Calculated properties

At the PBEsol level, InGa$_{4}$N$_{2}$As$_{3}$ (#160) (+2.4% strain along [11-20], no Poisson relaxation) shows an E(ε) − E(0) of 3.670 meV per atom and a uniaxial stress (tension positive) of 2.461 GPa.